Calculated properties

When gaseous MgCp(SH) (name: (cyclopentadienyl)(sulfanyl)magnesium) is calculated with binary-encounter-Bethe (BEB) theory on G0W0 levels//ωB97X-D3(BJ) (remark: not checked against measurements), the electron kinetic energy at the ionisation cross-section peak (E_peak) is 64 eV.